Computed values

crystal	symmetry	system	theory	remark	result
Ag2HgSnSTe3	Cm	+0.8% isotropic strain within the (010) plane	DFT-r2SCAN	-	maximum first-shell bond length around sulfur 2.814 Å; strain component in the direction normal to (010) -0.723 %
Ba2ZnTeO6	R-3m	-	DD-r²SCANH	-	computed minimum direct band gap 5.060 eV
N3I	Cmc2_1	4 GPa	r²SCAN+D3(BJ)	-	volume 16.6 A^3/atom
Co4Ga3Ge	P4/mmm	-	OFR2	doubtful: it includes the strain energy of another functional's geometry	formation enthalpy -0.21 eV/atom